First-principles data

Q: What does GGA-PBEsol give for Cl at the Σ11 (113)[11̄0] symmetric tilt grain boundary of fcc Rh (solute coverage of one atom per 0.84 nm²) (remark: the same calculation in r2SCAN missed its lab check)?
A: The solute segregation energy to the lowest-energy site from a substitutional site in bulk Rh (negative if bound) is -0.80 eV.